First-principles data

GGA-PBE gives a (111) thin film of SnNb3 (roughly 7 Å in thickness, outermost Sn sites occupied by Au) a vacuum work function of 4.7 eV.
GGA-PBE gives GaAlP2 (P-4m2) a lattice parameter a of 3.892 Å and a unit-cell edge length c of 16.52 Å.